aqueous [Ni(C6H5O7)(OH)(H2O)2]²⁻ (octahedral, triplet, ligand bound by 1 alcohol OH and 2 carboxyl O, protonated at coordinated alcohol O; ligand, in any protonation state: citrate) was studied in ωB97M-V/SMD//B3LYP-D4 with no outer waters, where its intrinsic atomic orbital charge on Ni equals 1.37 e, its intrinsic atomic orbital charge on the citrate ligand equals -2.68 e, its mean intrinsic atomic orbital charge per water ligand equals 0.07 e, its intrinsic atomic orbital charge on the hydroxide ligand equals -0.82 e, its intrinsic atomic orbital charge on the most positive H equals 0.427 e and its spin population on Ni equals 1.76.
Within ωB97M-V/SMD//B3LYP-D4 with no outer waters, [Ni(H3SiO4)2(H2O)4] (solvent: water) (octahedral, triplet, ligand bound by 1 O and 1 OH, protonated at O ×5 and coordinated O; ligand, in any protonation state: silicate) is found to have an intrinsic atomic orbital charge on Ni of 1.40 e, a mean intrinsic atomic orbital charge per H3SiO4 ligand of -0.80 e, a mean intrinsic atomic orbital charge per water ligand of 0.05 e, an intrinsic atomic orbital charge on the most positive H of 0.432 e and a spin population on Ni of 1.78.
Within ωB97M-V/SMD//B3LYP-D4 with no outer waters, [Ni(H3SiO4)(OH)(H2O)4] (solvent: water) (octahedral, triplet, ligand bound by 1 O, protonated at O ×3; ligand, in any protonation state: silicate) is found to have an intrinsic atomic orbital charge on Ni of 1.38 e, an intrinsic atomic orbital charge on the H3SiO4 ligand of -0.95 e, an intrinsic atomic orbital charge on the hydroxide ligand of -0.69 e, a mean intrinsic atomic orbital charge per water ligand of 0.06 e, an intrinsic atomic orbital charge on the most positive H of 0.429 e and a spin population on Ni of 1.77.
Within ωB97M-V/SMD//B3LYP-D4 with no outer waters, [Ni(C7H3NO4)(H2O)3] (solvent: water) (octahedral, triplet, ligand bound by 2 carboxyl O and 1 ring N; ligand, in any protonation state: dipicolinate) is found to have an intrinsic atomic orbital charge on Ni of 1.38 e, an intrinsic atomic orbital charge on the dipicolinate ligand of -1.64 e, a mean intrinsic atomic orbital charge per water ligand of 0.09 e, an intrinsic atomic orbital charge on the most positive H of 0.434 e and a spin population on Ni of 1.75.